Relaxed structures from a DFT study of an ordered monolayer of the alcohol C8H18O (R-OH → RO* + H*, R = octyl, H* on a surface anion) on bare rutile GeO2(110)

They can include metastable forms, forms that only their symmetry keeps from distorting, and reference structures, such as a clean host or a free molecule. Many lattices were held, and may come from another functional. Learned potentials proposed many of the starting structures, and made any amorphous part.

A slab (8 C, 16 Ge, 18 H and 33 O atoms), relaxed in rev-vdW-DF2 with the first 24 atoms held:
75
Lattice="-5.9684 3.3609 0 -4.6508 -3.3609 0 0 0 42" pbc="T T F"
O -6.474 -0.84 1
O -4.149 0.84 1
Ge -5.311 0 2.066
Ge -2.986 1.681 2.066
O -4.167 -1.585 2.162
O -8.781 -0.097 2.163
O -1.841 0.096 2.162
O -6.456 1.584 2.163
Ge -2.327 -1.681 2.459
Ge -0.002 0 2.459
O -6.474 -0.841 3.44
O -4.149 0.84 3.44
O -2.328 -1.681 4.256
O -0.002 0 4.256
Ge -6.475 -0.841 5.282
Ge -4.149 0.84 5.282
O -4.598 -0.989 5.391
O -8.351 -0.693 5.39
O -2.272 0.692 5.391
O -6.026 0.988 5.39
Ge -3.49 -2.521 5.512
Ge -1.165 -0.841 5.512
O -2.328 -1.681 6.677
O -0.002 -0.001 6.677
O -6.451 -0.873 7.294
O -4.134 0.818 7.285
O -8.736 -0.151 8.535
Ge -5.283 -0.002 8.498
O -6.42 1.522 8.534
Ge -2.995 1.653 8.498
O -4.183 -1.557 8.621
O -1.863 0.12 8.621
Ge -5.952 3.335 8.634
Ge -8.281 1.659 8.661
O -6.495 -0.813 9.705
O -4.16 0.855 9.795
O -5.883 3.237 10.504
O -8.224 1.583 10.583
Ge -6.436 -0.896 11.492
O -4.604 -1.055 11.649
O -2.216 0.675 11.657
Ge -9.449 0.759 11.823
Ge -7.061 2.489 11.82
O -8.243 -0.744 11.906
Ge -4.101 0.775 11.859
O -6.005 0.867 11.919
O -5.94 3.317 12.986
O -2.362 -1.63 13.066
H -2.91 -0.868 13.508
O -3.789 0.469 13.666
H -6.065 -0.965 14.099
H -5.418 1.56 14.367
C -4.793 0.71 14.68
C -5.641 -0.511 15.019
H -4.055 -1.986 15.244
H -1.496 0.075 15.339
H -6.517 -0.157 15.595
H -4.231 1.024 15.58
C -4.907 -1.585 15.822
C -1.161 0.618 16.242
H -4.476 -1.111 16.726
H -2.074 1.023 16.721
H -7.737 1.333 16.737
H -5.531 2.611 16.732
C -6.449 3.008 17.206
C -7.343 1.846 17.637
H -5.741 0.443 18
H -4.792 -3.16 18.103
H -7.935 -0.856 18.062
H -2.263 -1.118 18.167
C -6.632 0.83 18.531
C -7.53 -0.335 18.946
H -6.246 1.343 19.431
H -8.391 0.019 19.537
H -6.986 -1.075 19.553

A slab (8 C, 16 Ge, 18 H and 33 O atoms), relaxed in rev-vdW-DF2 with the first 24 atoms held:
75
Lattice="4.6508 3.3609 0 -3.643 5.0413 0 0 0 42" pbc="T T F"
O 0.502 4.201 1
O 2.828 5.882 1
Ge -0.661 3.361 2.066
Ge 1.665 5.041 2.066
O 0.484 1.776 2.162
O 2.809 3.457 2.162
O -1.805 4.944 2.163
O 0.52 6.625 2.163
Ge 2.324 1.68 2.459
Ge 4.649 3.361 2.459
O 0.502 4.2 3.44
O 2.827 5.881 3.44
O 2.323 1.68 4.256
O 4.649 3.361 4.256
Ge 0.501 4.2 5.282
Ge 2.827 5.881 5.282
O 0.053 2.372 5.391
O 2.378 4.053 5.391
O -1.375 4.349 5.39
O 0.95 6.029 5.39
Ge 1.161 0.84 5.512
Ge 3.486 2.52 5.512
O 2.323 1.68 6.677
O 4.649 3.36 6.677
O 0.477 4.234 7.281
O 2.806 5.909 7.296
O 0.449 1.842 8.529
Ge -0.654 3.389 8.496
O 2.756 3.509 8.53
Ge 1.633 5.043 8.496
Ge 4.627 3.389 8.625
O -1.788 4.921 8.623
O 0.535 6.6 8.623
Ge 2.306 1.702 8.67
O 2.853 5.844 9.708
O 0.507 4.191 9.787
O 4.55 3.495 10.495
O 2.243 1.786 10.591
Ge 2.796 5.924 11.499
O -1.445 4.364 11.637
O 0.958 6.101 11.623
Ge 1.072 0.87 11.826
Ge 3.482 2.605 11.816
Ge 0.433 4.289 11.827
O -0.031 2.451 11.903
O 2.32 4.155 11.909
O 4.63 3.372 12.994
O -1.294 6.678 13.053
H -0.741 5.908 13.496
O 0.12 4.601 13.645
H 2.352 6.094 14.033
H 1.778 3.552 14.347
C 1.136 4.391 14.653
C 1.972 5.627 14.966
H -2.236 5.052 15.251
H 0.361 7.061 15.25
H 2.877 5.292 15.507
H 0.593 4.077 15.563
C 1.246 6.684 15.796
C -2.513 4.506 16.171
H 1.657 2.141 16.601
H -1.569 4.126 16.61
H -0.483 0.787 16.725
H 0.865 6.203 16.718
C 0.469 0.424 17.158
C 1.344 1.621 17.527
H 1.828 4.361 17.879
H -0.293 2.952 17.991
H -1.364 6.303 18.001
H -3.453 4.914 18.077
C 0.652 2.616 18.459
C 1.52 3.828 18.795
H 2.441 3.525 19.319
H 0.357 2.099 19.391
H 0.987 4.547 19.438

A slab (8 C, 16 Ge, 18 H and 33 O atoms), relaxed in rev-vdW-DF2 with the first 24 atoms held:
75
Lattice="-5.9684 3.3609 0 -4.6508 -3.3609 0 0 0 42" pbc="T T F"
O -6.474 -0.84 1
O -4.149 0.84 1
Ge -5.311 0 2.066
Ge -2.986 1.681 2.066
O -4.167 -1.585 2.162
O -8.781 -0.097 2.163
O -1.841 0.096 2.162
O -6.456 1.584 2.163
Ge -2.327 -1.681 2.459
Ge -0.002 0 2.459
O -6.474 -0.841 3.44
O -4.149 0.84 3.44
O -2.328 -1.681 4.256
O -0.002 0 4.256
Ge -6.475 -0.841 5.282
Ge -4.149 0.84 5.282
O -4.598 -0.989 5.391
O -8.351 -0.693 5.39
O -2.272 0.692 5.391
O -6.026 0.988 5.39
Ge -3.49 -2.521 5.512
Ge -1.165 -0.841 5.512
O -2.328 -1.681 6.677
O -0.002 -0.001 6.677
O -6.495 -0.813 7.295
O -4.161 0.856 7.283
O -4.212 -1.534 8.545
Ge -5.3 0.025 8.498
O -1.875 0.153 8.546
Ge -3.015 1.676 8.498
Ge -2.343 -1.66 8.632
O -8.765 -0.128 8.613
O -6.433 1.557 8.613
Ge -4.665 -3.345 8.661
O -6.46 -0.861 9.703
O -4.14 0.826 9.796
O -2.397 -1.586 10.504
O -4.707 -3.284 10.587
Ge -6.511 -0.796 11.485
O -8.339 -0.65 11.698
O -6.081 0.987 11.691
Ge -3.489 -2.453 11.82
Ge -1.231 -0.818 11.828
O -4.704 -0.948 11.904
O -2.272 0.8 11.886
Ge -4.178 0.881 11.895
O -2.379 -1.618 12.986
O -5.923 3.304 13.073
H -5.363 2.562 13.513
O -4.317 1.245 13.704
H -6.81 0.322 14.202
H -4.514 -0.755 14.344
C -4.708 0.268 14.706
C -6.165 0.476 15.086
H -6.3 1.541 15.359
H -8.757 -0.091 15.644
H -4.045 0.437 15.574
H -6.673 -1.458 15.941
C -6.702 -0.389 16.227
C -8.139 0.034 16.554
H -8.144 1.121 16.766
H -6.158 3.126 17.044
H -6.062 -0.285 17.125
H -4.187 1.578 17.518
C -8.804 -0.695 17.72
C -10.221 -0.178 17.983
H -4.203 -2.463 18.239
H -2.36 -0.422 18.393
H -8.192 -0.576 18.636
H -6.378 1.364 18.825
C -6.32 2.437 19.086
C -1.758 -0.372 19.317
H -1.722 0.685 19.628
H -5.738 2.491 20.025
H -2.295 -0.934 20.097
